First-principles data

Q: What does GGA-PBEsol give for cubic rocksalt (B1) ZnO with 8.33% cobalt substitution on the cation sublattice (0 GPa, Zn$_{44}$Co$_{4}$O$_{48}$ quasirandom supercell, single configuration) (remark: not checked against measurements)?
A: The lattice constant a is 4.258 Å.

Task: estimate the GGA-PBEsol result for Hf/C co-substituted B1-AlN (Hf on 2.08% of cation sites, C on 2.08% of anion sites) (0 GPa, Al$_{47}$HfCN$_{47}$ quasirandom supercell, single configuration) (remark: not checked against measurements).
Answer: lattice constant a 4.066 Å

Q: What does r2SCAN+rVV10 give for perovskite-phase BaTiO$_{3}$ with Ce occupying 1 of the Ti sites in 8 formula units (equilibrium R3m lattice, pseudocubic axes a, b, c from shortest to longest) (remark: not checked against measurements)?
A: The lattice constant a is 4.073 Å, the lattice constant b is 4.073 Å, the lattice constant c is 4.073 Å, the volume per formula unit is 67.58 Å³, the mean bond angle at the anions that join octahedra is 170.8 degrees and the largest deviation of a cell angle from 90° is 0.2 degrees.

Task: estimate the r2SCAN+rVV10 result for rock salt GaN with Zn on 25% of the cation sites and Mo on 8.33% of the cation sites (stress-free, one quasi-random Ga32Zn12Mo4N48 cell) (remark: not checked against measurements).
Answer: lattice constant a 4.269 Å

Task: estimate the GGA-PBEsol result for Al$_{0.75}$Sc$_{0.25}$N:Hf with compensating cation vacancies, layered hexagonal with the layers fixed flat, cation-site fractions 6.25% Hf and 2.08% vacant (in-plane cell vectors of the wurtzite phase's (0001) plane scaled by -3% biaxial strain, one special quasi-random Al$_{32}$Sc$_{12}$Hf$_{3}$N$_{48}$ cell) (remark: not checked against measurements).
Answer: lattice constant a 3.184 Å and lattice constant c 4.639 Å

Q: What does LDA give for rock salt GaN with Li on 16.7% of the cation sites and Nb on 16.7% of the cation sites (stress-free, one quasi-random Ga32Li8Nb8N48 cell) (remark: not checked against measurements)?
A: The lattice constant a is 4.235 Å.

Q: What does GGA-PBEsol give for Zn$_{0.67}$Mg$_{0.33}$O:Al with compensating cation vacancies, layered hexagonal with the layers fixed flat, cation-site fractions 8.33% Al and 4.17% vacant (0 GPa, Zn$_{26}$Mg$_{16}$Al$_{4}$O$_{48}$ quasirandom supercell, single configuration) (remark: not checked against measurements)?
A: The lattice constant a is 3.418 Å and the lattice constant c is 4.333 Å.

Q: What does GGA-PBEsol give for Nd-substituted polar orthorhombic ZrO$_{2}$ with Nd on 6.25% of cation sites and 1.56% of the O sites vacant to compensate it ((111) film, equibiaxial strain +2%, one SQS realization, cell contents Zr$_{30}$Nd$_{2}$O$_{63}$) (remark: not checked against measurements)?
A: The lattice constant a is 5.317 Å, the lattice constant b is 5.117 Å and the lattice constant c is 5.140 Å.

Q: What does r²SCAN give for lithium-doped cubic rocksalt Zn$_{0.67}$Mg$_{0.33}$O (8.33% of cation sites) with a compensating oxygen deficiency of 4.17% of the O sites (0 GPa, Zn$_{28}$Mg$_{16}$Li$_{4}$O$_{46}$ quasirandom supercell, single configuration) (remark: not checked against measurements)?
A: The lattice constant a is 4.239 Å.

Q: What does r²SCAN give for cadmium-doped ZnS, hexagonal BN-like polymorph with planarity enforced, 50% cation-site doping (0 GPa, Zn$_{24}$Cd$_{24}$S$_{48}$ quasirandom supercell, single configuration) (remark: not checked against measurements)?
A: The lattice constant a is 4.168 Å and the lattice constant c is 5.851 Å.

Task: estimate the LDA result for perovskite SrHfO$_{3}$ with 1 Bi and 1 K co-substituted on the Sr site in 8 formula units (cell relaxed to zero stress, most favorable configuration found, in space group Pm, pseudocubic coordinate system with a ≤ b ≤ c) (remark: not checked against measurements).
Answer: lattice constant a 4.027 Å, lattice constant b 4.037 Å, lattice constant c 4.044 Å, volume per formula unit 65.74 Å³, mean bond angle at the anions that join octahedra 155.3 degrees and largest deviation of a cell angle from 90° 0.6 degrees

Task: estimate the LDA result for Sr/Zr co-substituted GaN in the layered hexagonal phase, kept flat, with cation-site fractions of 4.17% and 4.17%, respectively (0 GPa, Ga$_{44}$Sr$_{2}$Zr$_{2}$N$_{48}$ quasirandom supercell, single configuration) (remark: not checked against measurements).
Answer: lattice constant a 3.338 Å and lattice constant c 4.676 Å

Task: estimate the r2SCAN+rVV10 result for rs-MgO (16-f.u. supercell, 1 Mg replaced with Zn) (pseudocubic axes with a ≤ b ≤ c, stress-free Im-3m structure) (remark: not checked against measurements).
Answer: lattice constant a 4.192 Å, lattice constant b 4.192 Å, lattice constant c 4.192 Å and volume per formula unit 18.41 Å³

Q: What does LDA give for perovskite SrTiO$_{3}$ with 2 Sr replaced by Ca and 2 Ti by Hf in a supercell of 8 formula units (one quasirandom arrangement, vanishing stress tensor, sp. gr. P1, pseudocubic directions labeled so that a ≤ b ≤ c) (remark: not checked against measurements)?
A: The lattice constant a is 3.873 Å, the lattice constant b is 3.877 Å, the lattice constant c is 3.908 Å and the volume per formula unit is 58.68 Å³.

Q: What does r2SCAN+rVV10 give for layered hexagonal (held flat) AlN with Be on 8.33% of the cation sites and Sn on 8.33% of the cation sites (stress-free, one quasi-random Al40Be4Sn4N48 cell) (remark: not checked against measurements)?
A: The lattice constant a is 3.284 Å and the lattice constant c is 4.277 Å.

Task: estimate the LDA result for perovskite BaTiO$_{3}$ with 6 Ba replaced by Ca and 6 Ti by Zr in a supercell of 8 formula units (single quasirandom supercell relaxed to zero stress, Cc, pseudocubic axes ordered a ≤ b ≤ c) (remark: not checked against measurements).
Answer: lattice constant a 3.960 Å, lattice constant b 3.960 Å, lattice constant c 3.987 Å and volume per formula unit 62.52 Å³